compound, space group, case, functional, mean electron effective mass [m_e], lab value
InAlN2, R3m, on the lattice of GaAlN2, PBE, 0.21, -
zinc-blende InP, F-43m, at 4 GPa, PBEsol, 0.06, "InP (zincblende, F-43m) at ambient pressure: electron mass = 0.077 m_e (300 K)"